| Compound | Space group | System | Functional | Remark | Result |
|---|---|---|---|---|---|
| SrHfO3 | Imma | +3% biaxial strain in the (001) plane, other dimensions held | PBE | - | strain energy 25.23 meV/atom; mean in-plane stress σ_∥ (positive = tensile) 9.233 GPa |
| Sn5Si3 | P3m1 | - | PBE | doubtful: it includes the strain energy of another functional's geometry | ΔE_f 0.20 eV atom⁻¹ |
| rock-salt TiN | Fm-3m, cubic | under uniaxial strain of +1.6% in the [001] direction | PET-MAD-S 1.6 (machine-learned potential) | - | strain energy 3.498 meV/atom; tension-positive uniaxial stress 7.344 GPa |
| ordered In0.5Ga0.5S0.5Se0.5 | - | nanosheet, uniaxially strained by +2% along a shortest lattice vector | HSE03 | doubtful | CBM depth below vacuum 4.46 eV |
| orthorhombic ZnSiN2 | Pna21 | -0.5% biaxial strain in the (001) plane | PBEsol | doubtful | harmonic mean of the directional hole effective masses 1.160 m_0 |
| CSi3 | R3m, rhombohedral | - | MACE-MPA-0 (machine-learned potential) | - | V/N 14.7 Å^3/atom |
| ZnCd2S2Se | P3m1, trigonal | - | PBE | - | ΔE_f -0.66 eV atom⁻¹ |
| CdSrF4 | R-3m, rhombohedral | at 4 GPa | PBEsol | without LO-TO splitting | highest phonon wavenumber at q = 0 (without LO–TO splitting) 353 cm^-1 |